Computed values

amorphous InGaZnO4 of low density (4.75 g/cm³), O atom (of a hydroxyl; neighbours Zn at 1.95 Å (which has 3 O), In at 2.13 Å (4 O); H at 0.974 Å; 0.97 Å from the defect) at an O vacancy holding two H (charge +2; as one H on metal and a hydroxyl; the missing O was bonded to 2 In and 1 Ga; nearest metals Ga at 1.7 Å, In at 2.0 Å, In at 2.3 Å, In at 3.6 Å and Zn at 4.6 Å)
functional: HSE06 ΔSCF on r2SCAN geometries
remark: a learned potential made the glass; without the cell's charged background, about 0.2 eV higher per unit of positive charge
core-level O 1s binding-energy shift (relative to its element's mean in the defect-free film): 1.75 eV